DFT results

1. ordered Hf₀.₅Zr₀.₅O₂ (space group P-4m2, No. 115), Y_Zr defect, 1 of 4 replaced: LDA (remark: doubtful: it includes the strain energy of another functional's geometry) substitution energy 2.27 eV
2. Ga2AlAs2Sb (space group P3m1), Te substituting for As (next to 3 Al and 1 Ga), 1 in 8: PET-OMat-S (machine-learned potential) substitution energy 0.42 eV
3. Cu₄OSe (space group P-43m, No. 215), Bi_Se defect, 1 of 4 replaced: r2SCAN+SOC substitution energy 2.94 eV
4. Ti2SiGe (space group C2/m), Ga substituting for Si, 1 in 7: PET-OMAD-S (machine-learned potential) substitution energy 0.17 eV